DFT results

At the LDA on r2SCAN+rVV10 geometries level, a short-circuited Ag(111)/Hf0.5Zr0.5O2(001)/Ag(111) capacitor with a polar Pca2_1 film (8 cation planes thick, ordered alloy, fcc Ag strained to fit the film, abrupt single-domain model, polarization counted from cubic fluorite, polarized from bottom to top, with one O moved from the film's outermost layer into the electrode at the top interface, one per 79 Å², neutral cell) (remark: the same calculation in r2SCAN+rVV10 missed its lab check; includes a change in the film far from the defect) shows an energy to transfer that O atom into the electrode of 3.82 eV. According to RPBE on r2SCAN+rVV10 geometries, a short-circuited Ru(0001)/Hf0.5Zr0.5O2(001)/Ru(0001) capacitor with a polar Pca2_1 film (8 cation planes thick, ordered alloy, hcp Ru strained to fit the film, abrupt single-domain model, polarization counted from cubic fluorite, polarized from bottom to top, with one O moved from the film's outermost layer into the electrode at the top interface, one per 79 Å², neutral cell) (remark: the same calculation in r2SCAN+rVV10 missed its lab check; the electrode is strained by up to 5.9%) has an energy to transfer that O atom into the electrode of 3.64 eV. According to RPBE on r2SCAN+rVV10 geometries, a shorted capacitor of polar (Pca21) HfO2 (001) between NiSi2(110) electrodes (8 cation planes thick, fluorite-type NiSi2 strained to fit the film, abrupt single-domain model, polarization counted from cubic fluorite, polarized from bottom to top, with one O moved from the film's outermost layer into the electrode at the bottom interface, one per 79 Å², neutral cell) (remark: the same calculation in r2SCAN+rVV10 missed its lab check) has an energy to transfer that O atom into the electrode of 2.30 eV. At the RPBE on r2SCAN+rVV10 geometries level, a short-circuited metal-ferroelectric-metal capacitor with (001)-oriented Pca21 ZrO2 and IrAl(110) electrodes (8 cation planes thick, CsCl-type IrAl strained to fit the film, abrupt single-domain model, polarization counted from cubic fluorite, polarized from bottom to top, with one O moved from the film's outermost layer into the electrode at the bottom interface, one per 80 Å², neutral cell) (remark: the same calculation in r2SCAN+rVV10 missed its lab check; an electrode reconstructed) shows an energy to transfer that O atom into the electrode of 2.60 eV.